Within B3LYP-D4/C-PCM with no outer waters, the aqueous [FeF$_3$(OH)]²⁻ ion (distorted tetrahedral, quintet) is found to have a shortest iron–fluorine bond length of 1.976 angstrom, a longest Fe–F bond of 1.984 angstrom and a Fe–OH distance of 1.985 angstrom.